Computed values

## ZnBeSi2N4 (space group I-4)
DFT-r2SCAN results
mean on site force constant (Zn): 223 N/m
mean on site force constant (Be): 166 N/m
mean on site force constant (Si): 558 N/m
mean on site force constant (N): 395 N/m

## Ca2SiO4 (space group P21/c)
DFT-r2SCAN results
mean on site force constant (Ca): 138 N/m
mean on site force constant (Si): 757 N/m
mean on site force constant (O): 264 N/m

## Ti3O (space group P-31c)
DFT-r2SCAN results
mean on site force constant (Ti): 189 N/m
mean on site force constant (O): 184 N/m

## CuAl3P2Se2 (space group P-4m2)
DFT-r2SCAN results
mean on site force constant (Cu): 66 N/m
mean on site force constant (Al): 173 N/m
mean on site force constant (P): 198 N/m
mean on site force constant (Se): 152 N/m